With DD-r2SCANH, we obtain for tetragonal Li2MnCl4 in I-42m ((001) biaxial strain, ε = +2.4%) a maximum local spin moment of 4.576 μB.
Calculations on FePd3 in Pmmn (spins up-up-down-down) with WC yield a maximum local spin moment of 3.282 μB and a total energy with respect to the ferromagnetically initialised state of 95.48 meV per Fe atom. Experiment gives FePd3 (Cu3Au type, Pm-3m) an ordered moment of 2.7 μB (for Fe).
Calculations on rhombohedral Y2CoCrO6 in R-3 (lattice parameters set to La2CoCrO6 values) with r2SCAN meta-GGA yield a maximum local spin moment of 2.651 μB.
With HSE12s, we obtain for tetragonal BaSrFe2O6 in P4/mmm ([001]–[100] shear strain: +6.75%) a maximum local spin moment of 3.999 μB.
With r2SCAN meta-GGA, we obtain for rhombohedral KIrF6 in R-3m a maximum local spin moment of 1.318 μB.
Calculations on trigonal SrRuTeO6 in P312 ((0001) biaxial strain, ε = -0.75%) with mTASK yield a maximum local spin moment of 1.617 μB.
Calculations on trigonal BaSrCo4O8 in P-3 (-1.5% strain applied along the [0001] axis) with HSE06 hybrid DFT yield a maximum local spin moment of 3.062 μB.
With B3LYP, we obtain for rhombohedral Mg5Ni3O8 in R-3m (ferromagnetic alignment) a maximum local spin moment of 1.662 μB.